DFT (r2SCAN) gives FrK2AgAu2P2 (space group C2/m) an average of the 3 shortest interatomic distances from the P site of 2.421 Å.